Computed values

[DFT-PBEsol] Cd2Cu4SiGeS8 (#38): calculated energy gap = 0.6 eV
[HISS] CuUP2 (#129): calculated energy gap = 0.0 eV
[DFT-HSE06] AlAgCo (#156): calculated energy gap = 0.0 eV
[v2-sregTM] Cu2CaSe2 (#164), on the lattice of CaCu2S2: calculated energy gap = 1.4 eV
[DFT-HSE06] Rb3SbF6 (#146), -1% biaxial strain in the (0001) plane: calculated energy gap = 5.7 eV
[GW (G0W0@r2SCAN)] Bi2SiN2O2 (#164): calculated energy gap = 1.9 eV
[DFT-HSE06] BiSr2SbO6 (#148), on the lattice of Ca2BiSbO6: calculated energy gap = 3.4 eV
[DFT-r2SCAN] Cr5Ta3 (#123): calculated energy gap = 0.0 eV
[HSE06+D3(BJ)] Sn4TeS7 (#156), +3% biaxial strain in the (0001) plane, other dimensions held: calculated energy gap = 1.6 eV
[vdW-DF-C09] LiAs3O8 (#12), +3% biaxial strain in the (001) plane: calculated energy gap = 1.0 eV
[HSE12s] Ni4Ca7Sr (#1), +4.5% biaxial strain in the (100) plane, other dimensions held: calculated energy gap = 0.0 eV
[HSE06@PBE] SnGe4SiN8 (#6): calculated energy gap = 3.3 eV